Crystal & Space group & System & Theory & Result \\
\hline
Rh8Pt & I4/mmm & - & DFT-r2SCAN & shortest Rh–Rh distance 2.66 Å; NN Rh–Pt separation 2.72 Å \\
ScRuCuIn & Pmmm & 99Ru Mössbauer spectrum & DFT-r2SCAN & δ(Ru) relative to metallic Ru -0.41 mm/s; Ru quadrupole interaction eQV_zz 0.81 mm/s; EFG Vzz (Ru) 10.4 ×10²¹ V/m²; Ru quadrupolar asymmetry parameter ηQ 0.46 \\
TlCaFeCl5 & C2/c & - & r2SCAN+U+rVV10 & normalized first moment of the occupied Cl 3p projected density of states about the VBM -2.48 eV \\
Na5TlS4 & P2_1/m & - & DFT-r2SCAN & density-of-states mass of conduction electrons 0.38 m_e; CB effective density of states at 300 K 6e+18 per cm³; energy separation to the next conduction band 0.70 eV; hole effective mass mh* 1.0 m_e; mdh* 1.4 m_e; valence band effective density of states Nv at 300 K 4.4e+19 per cm³ \\